| Formula | Space group | Theory | Result |
|---|---|---|---|
| Ta5NbC6 | Pmmm, #47 | PET-OMAD-S (machine-learned potential) | Hill-averaged shear modulus G_H 151.9 GPa; Young's modulus (Voigt–Reuss–Hill average) 390.3 GPa |
| Rb3AgAu2C6N6 | P-1, #2 | PET-OMat-S (machine-learned potential) | Hill-averaged shear modulus G_H 3.34 GPa; Young's modulus (Voigt–Reuss–Hill average) 9.04 GPa; highest Γ-point phonon frequency of the simulation cell 2182 cm^-1; mixing energy relative to RbAuC2N2 and RbAgC2N2 in the R-3 structure -1.085 meV/atom |
| ordered Sc0.75In0.25N | Pm-3m, #221 | GGA-PBE | Hill-averaged shear modulus G_H 127.5 GPa; Young's modulus (Voigt–Reuss–Hill average) 310.4 GPa; mixing energy relative to InN and ScN in the Fm-3m structure 60.91 meV/atom; ν_VRH 0.217; polycrystalline longitudinal elastic wave velocity v_l 8.177 km s⁻¹; transverse wave speed c_T in a polycrystalline solid 4.915 km s⁻¹ |
| La2ScAlO6 | Cm, #8 | SevenNet-l3i5 (machine-learned potential) | Hill-averaged shear modulus G_H 45.72 GPa; Young's modulus (Voigt–Reuss–Hill average) 120.8 GPa; highest Γ-point phonon frequency of the simulation cell 616.3 cm^-1; mixing energy relative to LaScO3 and LaAlO3 in the C2/m structure 18.03 meV/atom; ν_VRH 0.321; polycrystalline longitudinal elastic wave velocity v_l 6.033 km s⁻¹ |